First-principles data

Crystal, Space group, Case, Method, Remark, Result
C14 HfAl₂, P6₃/mmc, r2SCAN-optimized geometry, PBEsol + Boltzmann transport with a constant mean free path, the same calculation in r2SCAN missed its lab check, "295 K Hall concentration (unsigned, from the mean Hall coefficient) 1.03 ×10²² cm⁻³; Hall mobility μH at 295 K per nanometer of mean free path 1.64 cm2/V·s"
amorphous Al₃O₃N network, -, "reaction Al-O + H2O → Al-OH + H-O of one molecule with one Al-O bond, lowest obtained in a survey of bonds of the same type", rev-vdW-DF2 on r2SCAN+rVV10 geometries, "barely checked against measurements; a learned potential made the glass; probably about 0.2 eV too low, to judge by coupled cluster on molecules; the search is unsure in glasses with a metal; the molecule may have easier ways to react; a higher saddle may lie on the way", ETS (vs. free gas + empty glass) 0.28 eV
tantalum silicide TaSi₂, P6₂22, "O on Si's site at the stacking fault on (0001), R = 1/6[21̄1̄0]", r2SCAN, -, "net atomic charge of O from Bader analysis, site nearest the fault plane -1.39 e; nearest-neighbour distance of O at the site closest to the fault plane 1.831 angstrom; Q_Bader(O), far from the fault -1.52 e; distance between O and its closest neighboring atom, far from the fault 1.709 angstrom; relaxation volume far from the fault 3.0 Å³"
gaseous IrH(SiH3)Cl3, -, -, PBE0-D3(BJ)//ωB97X-D3(BJ), "a ground state's spin is unsure; a species has a lower, rearranged form; strong spin-orbit coupling is left out", relative energy of the triplet state (singlet taken as zero) -5.1 kJ mol⁻¹